Calculated properties

compound, space group, case, theory, workfunction [eV], measured
InTe5 (10-1) surface, Cm, terminated by a half layer of Te over Te and 2 Te, r2SCAN+rVV10, 4.87, -
filled skutterudite CeP12Ru4 (211) surface, -, "terminated by a half layer of P over P, P, P and Ru2P2", r2SCAN, 4.96, -
CoGaSrZn2 (100) surface, P4/mmm, terminated by SrZn over CoZnGa, r2SCAN, 3.18, -
Er6CoTe2, Amm2, "(031) surface, ending in 2 Er over 2 Te", r2SCAN+rVV10, 2.86, -
AgCu7 (010) surface, Cmmm, terminated by CuAg over 2 Cu, r2SCAN, 4.31, -
B2CRh2Sm (001) surface, I4/mmm, terminated by SmC over B, r2SCAN, 3.40, -
AuMn (110) surface, P4/mmm, terminated by AuMn over AuMn, r2SCAN, 4.60, -
TbAgAs2, Pnma, "(100) surface, ending in Tb over As", r2SCAN, 3.11, -
Co2HfSi2 (001) surface, I4/mmm, terminated by Si over 2 Co, r2SCAN, 4.53, -
AgAuBaBi2 (100) surface, P21/m, terminated by Bi over AgBi, r2SCAN+rVV10, 3.97, -
C3NY8 (01-15) surface, R-3m, terminated by 2 Y over CN, r2SCAN+rVV10, 2.91, -
fcc caesium (110) surface, -, terminated by a half layer of Cs over Cs, r2SCAN, 1.97, "Cs (bcc, Im-3m): work function 2.18 eV (single crystal, (110) face)"
α-Fe6Ga5 (11-1) surface, -, "terminated by a half layer of Ga over Fe, Ga, Fe, Ga, Fe, 2 Ga and Fe", r2SCAN, 4.15, -
ZrRuIrGa, F-43m, "(110) surface, ending in ZrRuIrGa over ZrRuIrGa", r2SCAN, 4.28, -
D023 HfAl3, I4/mmm, "(114) surface, ending in HfAl3 over HfAl3", r2SCAN, 4.33, -
SnTe, Pm-3m, "(111) surface, ending in half a plane of Sn over Te", r2SCAN+rVV10, 4.70, "SnTe (cubic, Fm-3m): work function 5.4 eV (298 K)"
Te4Ti (001) surface, P4/mcc, terminated by a half layer of Te over Ti, r2SCAN+rVV10, 5.43, -
Sc3RhC4, C2/m, "(110) surface, ending in C over Sc, C and Sc", r2SCAN, 3.54, -
dihafnium silicide (110) surface, I4/mcm, terminated by 2 Hf over Hf, r2SCAN, 3.45, -
LaCu7O12, Im-3, "(110) surface, ending in 2 O over Cu4O2", r2SCAN, 6.69, -
ZrNb5C5, C2/m, "(010) surface, ending in ZrNb5C5 over ZrNb5C5", r2SCAN, 3.59, -
MnCo3Al2, P-3m1, "(10-11) surface, ending in half a plane of Co over 3 Al", r2SCAN, 4.35, -
Sc2YZn (011) surface, Immm, terminated by Sc over Zn, r2SCAN, 3.06, -
Ga2Zr3 (100) surface, P4/mbm, terminated by a half layer of Zr over Ga, r2SCAN, 3.74, -
Ca5InPd2 (001) surface, I4/mcm, terminated by a half layer of In over 2 Ca, r2SCAN, 3.59, -
Ru2Sn2Zn3 (001) surface, Pnma, terminated by Sn over Zn, r2SCAN, 4.48, -
Pt2Si2Tm (103) surface, I4/mmm, terminated by Pt over Si, r2SCAN, 4.26, -
BaIrSn3, I4mm, "(101) surface, ending in Ba over Sn and Ir", r2SCAN, 2.08, -
FeGeMn (001) surface, Pmmn, terminated by Mn over Ge, r2SCAN, 3.86, -
ScCo2Si2, I4/mmm, "(001) surface, ending in Sc over Si", r2SCAN, 3.08, -
AlB2Co2 (111) surface, Cmmm, terminated by B over Co, r2SCAN, 4.98, -
AgAu3Zn2 (010) surface, Cmmm, terminated by Au over Zn, r2SCAN, 4.89, -